First-principles data

- rhombohedral PtCuAl4 intermetallic (space group R-3m), neutral missing Al atom (10-fold site), 24-atom cell, chemical potentials of the pure elements: r2SCAN+SOC (remark: doubtful: it includes the strain energy of another functional's geometry) formation enthalpy 2.33 eV
- Ti3TaAl8 (space group Cm), neutral N interstitial, 24-atom cell, from the pure elements: PET-MAD-S 1.6 (machine-learned potential) formation enthalpy -1.06 eV